Calculated properties

Within r²SCAN, potassium hexachlorotantalate(IV) (space group Fm-3m) is found to have a near-Fermi-level density of states (DOS, window half-width ≈ 0.2 eV) of 0.991 states/eV per atom.
AgAl (space group P2_13) was studied in GGA-PBEsol, where its near-Fermi-level density of states (DOS, window half-width ≈ 0.2 eV) equals 0.214 states/eV per atom.
Within HSE, HfZrSi2As2 (space group P4mm) (on the lattice of HfZrGe2As2) is found to have a near-Fermi-level density of states (DOS, window half-width ≈ 0.2 eV) of 0.286 states/eV per atom.
Within HSE06+D3(BJ), ordered Mg0.25Hg0.5Zn0.25O (space group Pmm2) is found to have a near-Fermi-level density of states (DOS, window half-width ≈ 0.2 eV) of 0.051 states/eV per atom.